First-principles data

tetragonal Al5Co2CuRu2 in P4/mmm, #123
functional: PBEsol
Hill-averaged shear modulus GH: 107.6 GPa
E_VRH: 270.3 GPa
elastic stiffness c11: 296.6 GPa
elastic stiffness c12: 126.5 GPa
elastic stiffness c13: 128.4 GPa
elastic stiffness c33: 303.6 GPa

orthorhombic Mo3Pt8W in Immm, #71
functional: PET-OMat-S (machine-learned potential)
Hill-averaged shear modulus GH: 82.87 GPa
E_VRH: 225.3 GPa
maximum zone-centre vibrational frequency of the computational cell: 207.9 cm-1
energy of mixing ΔE_mix (reference states: MoPt2 and WPt2, both in space group P6/mmm): -0.605 meV per atom
Hill-averaged Poisson ratio: 0.359
aggregate compressional wave velocity VP: 4.570 km s⁻¹